Compound, System, Method, Remark, Oxygen-17 quadrupolar coupling C_Q [MHz], η (EFG)
reduced-density amorphous InGaZnO₄ (ρ = 4.75 g cm⁻³), "O atom (bonded to 2 In and 1 Zn; 2.67 Å from the defect) at interstitial H (charge -1; as a hydroxyl; nearest metals Zn at 2.6 Å, In at 2.7 Å, Ga at 2.7 Å, Zn at 2.8 Å and Ga at 2.9 Å)", DFT-r2SCAN, "such values missed their lab check; a learned potential made the glass; metals trap two of the electrons, and in HSE06 such forms are almost never as stable as charge +1; includes a lasting rearrangement of the glass", 5.28, 0.63